First-principles data

Q: What does DFT-r2SCAN give for an O atom (bonded to 3 In; 3.85 Å from the defect) at interstitial H (charge +1; as a hydroxyl; nearest metals In at 2.8 Å, Zn at 2.9 Å, In at 3.0 Å, Zn at 3.0 Å and In at 3.1 Å) in InGaZnO4 (amorphous, low density, 5.24 g/cm³) (remark: not checked against measurements; a learned potential made the glass; includes a lasting rearrangement of the glass; without the cell's charged background, about 0.2 eV higher per unit of positive charge; with the core hole its sign may differ)?
A: The initial-state contribution to the O 1s binding energy shift from the average over O atoms in the defect-free film is -0.25 eV and the initial-state contribution to the O 1s binding energy shift, referenced to the same atom with no defect present is -0.18 eV.

Task: estimate the DFT-r2SCAN result for an O atom (bonded to 3 In; 2.54 Å from the defect) at an O vacancy holding two H (charge +2; as one H on metal and a hydroxyl; the missing O was bonded to 4 In; nearest metals In at 2.1 Å, In at 2.5 Å, In at 2.8 Å, In at 2.9 Å and In at 3.5 Å) in In2O3 (amorphous) (remark: not checked against measurements; a learned potential made the glass; without the cell's charged background, about 0.2 eV higher per unit of positive charge; with the core hole its sign may differ).
Answer: initial-state contribution to the O 1s binding energy shift from the average over O atoms in the defect-free film -0.02 eV and initial-state contribution to the O 1s binding energy shift, referenced to the same atom with no defect present 0.14 eV

Q: What does DFT-r2SCAN give for an O atom (bonded to 1 Ga and 3 Zn; 3.11 Å from the defect) at an O vacancy holding one H (charge -1; as H on metal; the missing O was bonded to 2 Ga and 2 Zn; nearest metals Ga at 1.3 Å, Zn at 1.8 Å, Zn at 2.0 Å, Zn at 3.1 Å and Ga at 3.6 Å) in amorphous InGaZnO_x (In/Ga/Zn molar ratio 1/3/6) (remark: not checked against measurements; a learned potential made the glass; metals trap two of the electrons, and in HSE06 such forms are almost never as stable as charge +1; includes a lasting rearrangement of the glass; without the cell's charged background, about 0.2 eV higher per unit of positive charge; with the core hole its sign may differ)?
A: The initial-state contribution to the O 1s binding energy shift from the average over O atoms in the defect-free film is 0.23 eV and the initial-state contribution to the O 1s binding energy shift, referenced to the same atom with no defect present is 0.24 eV.

Task: estimate the DFT-r2SCAN result for an O atom (bonded to 1 In and 2 Ga; 2.03 Å from the defect) at interstitial H (charge -1; as a hydroxyl; nearest metals Zn at 2.6 Å, In at 2.6 Å, In at 2.7 Å, Ga at 2.8 Å and Ga at 3.1 Å) in amorphous In-Ga-Zn oxide (In:Ga:Zn = 4:2:3) (remark: not checked against measurements; a learned potential made the glass; it may ionize in a larger cell; metals trap two of the electrons, and in HSE06 such forms are almost never as stable as charge +1; without the cell's charged background, about 0.2 eV higher per unit of positive charge; with the core hole its sign may differ).
Answer: initial-state contribution to the O 1s binding energy shift from the average over O atoms in the defect-free film 0.42 eV and initial-state contribution to the O 1s binding energy shift, referenced to the same atom with no defect present 0.22 eV